ZrSeTe, neutral Te-on-Se antisite in a sheet, 48-atom cell; r2SCAN meta-GGA; thickness t measured between outermost atomic centres 3.660 Å; average outward movement of the atoms coordinating the defect site 0.025 Å; max. displacement of host atoms 0.053 Å
CdMn2Br6, neutral Cd vacancy in a sheet, 36-atom cell; DFT (PBEsol); thickness t measured between outermost atomic centres 3.099 Å; average outward movement of the atoms coordinating the defect site 0.046 Å; max. displacement of host atoms 0.135 Å
Cu2Sb2Se5, neutral Se vacancy (next to 2 Cu) in a sheet, 36-atom cell; r2SCAN meta-GGA; thickness t measured between outermost atomic centres 5.941 Å; average outward movement of the atoms coordinating the defect site 0.359 Å; max. displacement of host atoms 0.384 Å
ordered SnS1.5Te0.5, neutral Te monovacancy in a sheet, supercell size: 36 atoms; r2SCAN meta-GGA; thickness t measured between outermost atomic centres 3.876 Å; average outward movement of the atoms coordinating the defect site 0.288 Å; max. displacement of host atoms 0.349 Å
ordered HfS0.5Se1.5, neutral Se monovacancy (site 2 of 3) in a sheet, supercell size: 36 atoms; r2SCAN meta-GGA; thickness t measured between outermost atomic centres 3.439 Å; average outward movement of the atoms coordinating the defect site 0.381 Å; max. displacement of host atoms 0.408 Å
SbS2, Se substitutional on S (next to 1 Sb) in a sheet, substituted fraction x = 1/20; HSE06 hybrid DFT; thickness t measured between outermost atomic centres 2.578 Å; mean separation between the doped site and its nearest neighbour (NN) 2.539 Å
Mo2WS5Te, neutral S monovacancy (site 5 of 5) in a sheet, supercell size: 27 atoms; HSE06 hybrid DFT; thickness t measured between outermost atomic centres 3.551 Å; average outward movement of the atoms coordinating the defect site -0.021 Å; max. displacement of host atoms 0.076 Å
Ga3TeSeS, Al substitutional on Ga (next to 1 Ga, 1 S and 2 Te) in a sheet, doped with 8.33% aluminum; HSE06 hybrid DFT; thickness t measured between outermost atomic centres 4.973 Å; average distance from the dopant site to its 4 nearest neighbors 2.493 Å; areal strain based on area per atom -0.015 %
Bi2O2BrI, neutral I-on-Br antisite in a sheet, 24-atom cell; r2SCAN meta-GGA; thickness t measured between outermost atomic centres 6.262 Å; average outward movement of the atoms coordinating the defect site -0.003 Å; max. displacement of host atoms 0.010 Å
GeTe, Se substitutional on Te in a sheet, doped with 6.25% selenium; HSE06 hybrid DFT; thickness t measured between outermost atomic centres 1.578 Å; average distance from the dopant site to its 3 nearest neighbors 2.556 Å; areal strain based on area per atom -0.802 %
PtHf3S8, neutral Hf monovacancy (site 1 of 2) in a sheet, supercell size: 36 atoms; r2SCAN meta-GGA; thickness t measured between outermost atomic centres 3.086 Å; average outward movement of the atoms coordinating the defect site -0.071 Å; max. displacement of host atoms 0.163 Å
TiSrF6, (110) surface slab, ca. 9 Å thick, in the ordered crystal's own setting, outermost F sites occupied by H; DFT (PBEsol); thickness t measured between outermost atomic centres 8.853 Å; distance from a substituted site to the nearest host atom in the film 1.718 Å
MgSb2F8, neutral Sb monovacancy in a sheet, supercell size: 33 atoms; r2SCAN meta-GGA; thickness t measured between outermost atomic centres 3.518 Å; average outward movement of the atoms coordinating the defect site 0.105 Å; max. displacement of host atoms 1.717 Å
CuC3NH4I [P-1], sheet, 1 layer; HSE06+D3; thickness t measured between outermost atomic centres 5.268 Å; lattice parameter along the a axis 4.236 Å; b lattice parameter 9.013 Å
MnAsS4, neutral Mn monovacancy in a sheet, supercell size: 36 atoms; r2SCAN meta-GGA; thickness t measured between outermost atomic centres 2.875 Å; average outward movement of the atoms coordinating the defect site 0.197 Å; max. displacement of host atoms 0.214 Å
AgBSe2, neutral Ag-on-Se antisite (3-fold site) in a sheet, 32-atom cell; DFT (PBEsol); thickness t measured between outermost atomic centres 3.973 Å; average outward movement of the atoms coordinating the defect site 0.045 Å
RhBiBr6, neutral Rh monovacancy in a sheet, supercell size: 32 atoms; r2SCAN meta-GGA; thickness t measured between outermost atomic centres 3.578 Å; average outward movement of the atoms coordinating the defect site 0.326 Å; max. displacement of host atoms 0.464 Å
RhPoBr, neutral Rh vacancy in a sheet, 36-atom cell; HSE06 hybrid DFT; thickness t measured between outermost atomic centres 3.073 Å; average outward movement of the atoms coordinating the defect site 0.064 Å; max. displacement of host atoms 0.261 Å